At the DFT (PBEsol) level, Na2TiF6 in P-31m, No. 162 (remark: without LO-TO splitting) shows a highest phonon wavenumber at q = 0 (without LO–TO splitting) of 590 cm⁻¹.

According to DFT (r2SCAN), MnAu2 in I4/mmm, No. 139 (same cell size and shape as TiAu2) has a net magnetization of 1.41 μB/atom. As measured, unstrained MnAu2 (tetragonal, I4/mmm) has a saturation moment per atom of 1.13 μB (in a saturating field, field-induced ferromagnetic state, fields up to 300 kOe, pulsed-field magnetization).

According to DFT-LDA, CuAgHgSiSeTe3 in P1 (on the lattice of NaAgHgSiSeTe3) has a calculated smallest direct gap of 0.336 eV.

According to HSE03, fluorite-type CoSi2 in Fm-3m, No. 225 ([110]–[001] shear strain: +4.5%) has a near-Fermi-level density of states (DOS, window half-width ≈ 0.2 eV) of 0.278 states/eV per atom, an average electron speed at the Fermi level of 9.001 10⁵ m/s, a strain energy per atom of 7.985 meV/atom and a shearing stress of 4.287 GPa.

At the DFT (r2SCAN) level, Ag2InBS4 in I-4, No. 82 (biaxially strained by +2% in the (001) plane) shows a strain along the (001) plane normal of -2.934 %.

At the hybrid DFT (HSE06) level, MgZn3TeS2Se in Amm2, No. 38 shows a longitudinal wave velocity of the polycrystalline aggregate of 4.603 km s⁻¹, a speed of sound (shear waves, polycrystal) of 2.421 km s⁻¹ and a θ_D from the mean sound velocity of 280.8 K.

At the r2SCAN+D3(BJ) level, WSTe in R3m, No. 160 (+2% biaxial strain parallel to (0001), zero out-of-plane strain) shows a calculated smallest direct gap of 1.428 eV.

According to SevenNet-0 (machine-learned potential), KLuO2 in P63/mmc, No. 194 has a bulk modulus B_0 of 90 GPa.